First-principles data

When PaRuAsH (P4/nmm) is calculated with r2SCAN meta-GGA, the mean net atomic charge of Pa from Bader analysis is 1.74 e, the mean net atomic charge of Ru from Bader analysis is -0.43 e, the mean net atomic charge of As from Bader analysis is -0.69 e and the mean net atomic charge of H from Bader analysis is -0.62 e.

We ran r²SCAN+rVV10 shifted to the HSE06 gap on Br6Fr2Pa (Fm-3m) and found that its photon energy at which the direct absorption coefficient reaches 10 μm⁻¹ is 6.18 eV, its 589 nm absorption coefficient due to k-conserving transitions is 0.00 per μm and its theoretical maximum power conversion efficiency of a 0.5 μm thick solar cell from direct absorption is 0.0 %.

When BiCrMoNaO8 (I-4) is calculated with HSE06 hybrid DFT, the calculated band gap is 3.00 eV.

When CaF8HgNa2 (P2/m) is calculated with HSE06 hybrid DFT, the calculated direct band gap is 0.98 eV and the calculated E_g (with SOC) is 0.94 eV.